slab of Si(001) with an otherwise unterminated 2×1 surface, band of the Si-H stretch of SiH bonded to Ge and two Si (one mode per cell) at the reacting site before the step H* + Cl* → HCl(g) (at the two atoms of one dimer (Si-H and Ge-Cl)), 2.4 nm² per periodic cell
functional: r2SCAN+rVV10
remark: not checked against measurements; this method's intensities are noisy on Si and Ge, and weak ones by twofold or more
IR intensity per cell from the dynamic dipole normal to the surface: 11 km/mol

α-cristobalite SiO$_{2}$(101) slab bearing 4.9 single silanols (≡Si-OH) per square nanometer of surface, band of the torsion of OH bonded to Si (one mode per cell) at the reacting site before the step O-MoCl4* + H2O → O-MoCl3(OH)* + HCl (earlier: MoCl5 binds at O-H and loses Cl as HCl), 1.6 nm² per periodic cell
functional: GGA-PBEsol
remark: not checked against measurements
IR intensity per cell from the dynamic dipole normal to the surface: 0.2 km/mol